Calculated properties

Within SCAN, ZnMg3O4 in Pm-3m, no. 221 ((001) biaxial strain, ε = -0.8%) is found to have a theoretical smallest direct gap of 4.353 eV.
Within RPBE, AlInN2 in Cm, no. 8 (-1.5% uniaxial deformation along [100]) is found to have a theoretical smallest direct gap of 1.026 eV. Experiment gives Al0.5In0.5N (alloy, wurtzite, P63mc) an optical gap of 2.56 eV (film, sputtered on sapphire, degenerate n-type 10^20-10^21 cm-3, Burstein-Moss shifted).